1. Na4O4Ru (I4/m, No. 87): r²SCAN (remark: the magnetic order is undecided) net magnetic moment μ 0.0 Bohr magnetons per atom
2. BaMg6Si2 (C2/m, No. 12): r²SCAN net magnetic moment μ 0.0 Bohr magnetons per atom
3. Bi2Pt2O7 (Fd-3m): HSE06 net magnetic moment μ 0.0 Bohr magnetons per atom
4. UReB4 (Pbam): r²SCAN+rVV10 net magnetic moment μ 0.0 Bohr magnetons per atom
5. CrGeO6Sb (P4_2nm, No. 102): r²SCAN+U+rVV10 net magnetic moment μ 0.0 Bohr magnetons per atom
6. LaPtSi2 (Cmcm, No. 63): r²SCAN net magnetic moment μ 0.0 Bohr magnetons per atom
7. Au3Bi5Na2 (Cmc2_1, No. 36): r²SCAN+rVV10 net magnetic moment μ 0.0 Bohr magnetons per atom
8. Hg3BeS4 (I-42m): r²SCAN net magnetic moment μ 0.0 Bohr magnetons per atom
9. LiO5V2 (Pmn2_1, No. 31): r²SCAN+U net magnetic moment μ 0.0 Bohr magnetons per atom
10. RbGaGeAs4 (Pnma): r²SCAN+rVV10 net magnetic moment μ 0.0 Bohr magnetons per atom
11. MgPdZn2 (I4/mmm, No. 139): r²SCAN+rVV10 net magnetic moment μ 0.0 Bohr magnetons per atom
12. Ge3La4 (I-43d, No. 220): r²SCAN+rVV10 net magnetic moment μ 0.0 Bohr magnetons per atom
13. O48Sc7TaW12 (P1, No. 1): r²SCAN (remark: the magnetic order is undecided) net magnetic moment μ 0.0 Bohr magnetons per atom
14. SbZr2 (I4/mmm, No. 139): r²SCAN+rVV10 net magnetic moment μ 0.0 Bohr magnetons per atom
15. AlMnTh (Imma, No. 74): r²SCAN net magnetic moment μ 0.0 Bohr magnetons per atom
16. Rh3Sn (P6_3/mmc, No. 194): r²SCAN net magnetic moment μ 0.0 Bohr magnetons per atom